First-principles data

r2SCAN+rVV10 predicts that a surface C atom (bonded to 3 H, and to C of the adsorbate; 1.6 Å below the adsorbate-free surface's top heavy atom) beside reacted MeCHO (turned into C3H7O (with CH3 from the slab, on Si)) on amorphous SiO$_2$ with 4.1 Si-CH$_3$ groups/nm² (areal coverage of 0.69 per square nanometer) (remark: one small patch, and a learned potential made the glass; other products may be lower) has a bond length C-H of 1.09 Å and a bond length C-C (to the adsorbate) of 1.52 Å.